crystal; case; theory; remark; result
4H-SiC(11-20), otherwise H-terminated; "reaction CH3* → CH2* + H* (decomposition of an adsorbed fragment; the group's H moves to a surface C atom that is bonded to its site) at two bonded surface atoms (Si-CH3 and bare C), surface supercell of 1.07 nm²"; r2SCAN+rVV10; this method missed its lab check on barriers; "activation energy Ea 1.91 eV; reverse barrier height Eb,rev 1.89 eV"
a-Si3N4 slab terminated by NH2 (4.3 nm⁻²) and NH (4.3 nm⁻²); Si3H8 adsorbed, supercell area of 1.16 nm²; r2SCAN+rVV10; "one patch of a glass that a learned potential made; the slab has a lower form"; "adsorption-induced change in cell dipole moment, positive with the positive end outward -0.30 e Å; vibrational zero-point term in the adsorption energy 0.04 eV; ΔS_ads (harmonic, 250 °C, 1 bar) -170 J/(mol K)"
SiHN(C(CH3)(NCH3))(CH3)* → Me-amd* + SiH* on the Ru(0001) surface; Me-amd: N,N'-dimethylacetamidinate; rev-vdW-DF2; not checked against measurements; energy change of the surface reaction, each species adsorbed on its own -0.12 eV
an antiparallel bilayer of Bi2Se3 on InSe in AbbA CbAcB stacking; sites lettered from the bottom, anions in capitals, strained to a common lattice; DFT (LDA); not checked against measurements; "energy relative to AbbA BaCbA stacking -26.28 meV per unit cell; d_int (distance between the layers' facing atomic planes) 2.600 Å; electrostatic potential step Δφ across the slab (vacuum above minus below) -27.0 mV; interlayer shear mode (SM) frequency for rigid layers 16.9 1/cm; rigid-layer breathing mode frequency 23.5 1/cm"